Calculated properties

Ta2NbV (P4/mmm) by r2SCAN -> absorption of a small sphere in water (400 to 700 nm) 14 μm²/μm³, absorption of a small sphere in water (700 to 1350 nm) 4.4 μm²/μm³
FePd$_4$Cu (Cmmm) by r2SCAN -> absorption of a small sphere in water (400 to 700 nm) 15 μm²/μm³, absorption of a small sphere in water (700 to 1350 nm) 3.5 μm²/μm³